When cubic Ni$_2$Al (space group Fd$\bar{3}$m) is calculated with SevenNet-0 (machine-learned potential), the lowest ω$_{opt}$(Γ) (< 0 if imaginary) is -82.23 cm-1.

We ran DFT (r2SCAN) on tetragonal Rb$_2$AuH$_5$ (space group I4mm) and found that its lowest ω$_{opt}$(Γ) (< 0 if imaginary) is 63.52 cm-1, its one-third of the trace of the high-frequency dielectric tensor is 2.958 and its long-wavelength index of refraction (isotropic average) is 1.720.

When Ga2AlBSb4 (space group P3m1) is calculated with DFT (PBEsol), the lowest ω$_{opt}$(Γ) (< 0 if imaginary) is 35.45 cm-1.

When trigonal Fe$_2$Co$_3$Sn (space group P$\bar{3}$m1) (lattice fixed to that of Fe$_2$Co$_3$Ge) is calculated with hybrid DFT (HSE06), the lowest ω$_{opt}$(Γ) (< 0 if imaginary) is 187.6 cm-1.

When cubic Cs$_2$RbAsF$_6$ (space group Fm$\bar{3}$m) (+1.6% strain along [110], no Poisson relaxation) is calculated with hybrid DFT (HSE06), the lowest ω$_{opt}$(Γ) (< 0 if imaginary) is -84.38 cm-1.

When monoclinic PtTlF$_6$ (space group C2/m) is calculated with r2SCAN+rVV10, the lowest ω$_{opt}$(Γ) (< 0 if imaginary) is -74.04 cm-1.

When In3Ga3As2Sb4 (space group P3m1) (on the lattice of In3Al3As2Sb4) is calculated with SevenNet-l3i5 (machine-learned potential), the lowest ω$_{opt}$(Γ) (< 0 if imaginary) is 21.51 cm-1.

We ran DFT (PBEsol) on SbNO (space group Cc) and found that its lowest ω$_{opt}$(Γ) (< 0 if imaginary) is 128.9 cm-1, its one-third of the trace of the high-frequency dielectric tensor is 4.372 and its long-wavelength index of refraction (isotropic average) is 2.091.

We ran r2SCAN+D3(BJ) on triclinic AsPO$_2$F$_6$ (space group P$\bar{1}$) and found that its lowest ω$_{opt}$(Γ) (< 0 if imaginary) is 41.72 cm-1.

We ran DFT (r2SCAN) on orthorhombic LuSi (space group Cmcm) (lattice fixed to that of HfSi) and found that its lowest ω$_{opt}$(Γ) (< 0 if imaginary) is 131.2 cm-1.

When tetragonal HfRu$_2$B$_2$ (space group I4/mmm) is calculated with hybrid DFT (HSE06), the lowest ω$_{opt}$(Γ) (< 0 if imaginary) is 94.69 cm-1.

We ran hybrid DFT (HSE06) on tetragonal Hf$_2$Ge (space group I4/mcm) (-2% equibiaxial strain in (001)) and found that its lowest ω$_{opt}$(Γ) (< 0 if imaginary) is 90.48 cm-1.

We ran DFT (PBEsol) on cubic LuAu$_5$ (space group F$\bar{4}$3m) and found that its lowest ω$_{opt}$(Γ) (< 0 if imaginary) is -27.48 cm-1.

We ran DFT (PBEsol) on tetragonal Pt$_4$Pd$_3$Si (space group I4/mmm) (under +3.38% shear between [110] and [001]) and found that its lowest ω$_{opt}$(Γ) (< 0 if imaginary) is 72.80 cm-1.

We ran hybrid DFT (HSE06) on hexagonal NaBrF$_2$ (space group P6$_3$/mmc) (at a pressure of 12 GPa) and found that its lowest ω$_{opt}$(Γ) (< 0 if imaginary) is -80.10 cm-1.

We ran DFT (PBEsol) on rhombohedral Y$_2$ZnPt$_3$ (space group R$\bar{3}$m) and found that its lowest ω$_{opt}$(Γ) (< 0 if imaginary) is 45.97 cm-1.

When Cu2Lu2STe3 (space group C2) (on the lattice of Cu2In2STe3) is calculated with DFT (r2SCAN), the lowest ω$_{opt}$(Γ) (< 0 if imaginary) is 29.04 cm-1.

When orthorhombic MgCd$_3$O$_4$ (space group Pmmm) is calculated with DFT (r2SCAN), the lowest ω$_{opt}$(Γ) (< 0 if imaginary) is 75.62 cm-1.

We ran BEEF-vdW on orthorhombic NiB (space group Cmcm) and found that its lowest ω$_{opt}$(Γ) (< 0 if imaginary) is 203.1 cm-1.

When cubic Sm$_2$Rh$_6$BC (space group Fm$\bar{3}$m) is calculated with DFT (PBEsol), the lowest ω$_{opt}$(Γ) (< 0 if imaginary) is 70.97 cm-1.

When rhombohedral Sn$_3$Si$_4$C$_3$ (space group R3m) is calculated with DFT (r2SCAN) (remark: doubtful: the k-mesh, or the interpolation on it, may be too coarse), the lowest ω$_{opt}$(Γ) (< 0 if imaginary) is 42.54 cm-1.

When orthorhombic Ga$_2$AlPSb$_2$ (space group Imm2) is calculated with DFT (PBEsol), the lowest ω$_{opt}$(Γ) (< 0 if imaginary) is 55.63 cm-1.

We ran DFT (r2SCAN) on Cu3Au-type Pt$_3$Ge and found that its lowest ω$_{opt}$(Γ) (< 0 if imaginary) is 24.71 cm-1.

When trigonal NiAsTe (space group P3m1) is calculated with rVV10, the lowest ω$_{opt}$(Γ) (< 0 if imaginary) is 96.32 cm-1.